[DFT-r2SCAN] hexagonal Zr5BeSb3 [P63/mcm]: mass per unit volume = 7.51 g/cm3, cohesive energy Ec = 5.23 eV/atom, electronic DOS g(EF) = 0.377 per eV per atom
[DFT-r2SCAN] orthorhombic NbMnP [Pnma]: mass per unit volume = 7.34 g/cm3, E_compound − E_competing phases = -68 meV per atom, cohesive energy Ec = 5.21 eV/atom, electronic DOS g(EF) = 0.51 per eV per atom
[DFT-r2SCAN] high-temperature clinoenstatite (magnesium metasilicate) [C2/c]: mass per unit volume = 3.10 g/cm3, E_compound − E_competing phases = 7 meV per atom, cohesive energy Ec = 6.04 eV/atom [expt.: MgSiO3 (enstatite, Pbca): density = 3.18 g/cm³]
[r2SCAN+rVV10] Tl2AlF5 [P4/mmm]: mass per unit volume = 6.24 g/cm3, E_compound − E_competing phases = 25 meV per atom, cohesive energy Ec = 4.54 eV/atom
[DFT-r2SCAN] trigonal KRh3O6 [P-31m]: mass per unit volume = 4.76 g/cm3, E_compound − E_competing phases = 66 meV per atom, cohesive energy Ec = 4.50 eV/atom, electronic DOS g(EF) = 0.75 per eV per atom
[r2SCAN+U] orthorhombic RbCoO2 [Ima2]: mass per unit volume = 4.44 g/cm3, E_compound − E_competing phases = 16 meV per atom [expt.: RbCoO2 (orthorhombic, Pbca): density = 4.46 g/cm³ (powder, directly measured, not X-ray density)]
[DFT-r2SCAN] cubic ZrFeNi4 [F-43m]: mass per unit volume = 8.44 g/cm3, cohesive energy Ec = 5.08 eV/atom, electronic DOS g(EF) = 0.458 per eV per atom
[DFT-PBE] cubic TiV [Fd-3m]: mass per unit volume = 5.35 g/cm3, E_compound − E_competing phases = 101 meV per atom, cohesive energy Ec = 5.23 eV/atom, electronic DOS g(EF) = 1.69 per eV per atom
[DFT-r2SCAN] orthorhombic Zr5SnSb3 [Amm2]: mass per unit volume = 7.79 g/cm3, E_compound − E_competing phases = 36 meV per atom, cohesive energy Ec = 5.13 eV/atom, electronic DOS g(EF) = 0.60 per eV per atom
[optB86b-vdW] KPdTaSe3 [Cmcm]: mass per unit volume = 6.90 g/cm3, E_compound − E_competing phases = 82 meV per atom, electronic DOS g(EF) = 0.24 per eV per atom
[DFT-r2SCAN] U3Co13B2 [P6/mmm]: mass per unit volume = 11.15 g/cm3, E_compound − E_competing phases = 19 meV per atom, cohesive energy Ec = 5.16 eV/atom, electronic DOS g(EF) = 0.91 per eV per atom
[r2SCAN+rVV10] monoclinic PdSCl [C2/m]: mass per unit volume = 4.62 g/cm3, cohesive energy Ec = 3.49 eV/atom